transfer of H from adsorbed Ir(Me-amd)(CO)₂ to the surface, giving Ir(CH₃NC(CH₃)NCH₂)(CO)₂* and H*, on Ir(111) carrying 6.2 CN per nm², 1.61 nm² cell, Me-amd: N,N'-dimethylacetamidinate by r²SCAN+rVV10//rev-vdW-DF2 (remark: this method puts whole depositions too far uphill; the layer rearranges into a higher form than its reference, and a lower one may exist; the search may have missed a lower arrangement of the layer) → ΔE of reaction with adsorbates at infinite separation 0.75 eV